Simulation summary

[r2SCAN+rVV10, harmonic] K₃NaBaSb₂ (space group R3m), element: Ba: single-axis r.m.s. atomic displacement √⟨u²⟩ of Ba at T = 298 K (r2SCAN with van der Waals correction) = 0.224 angstrom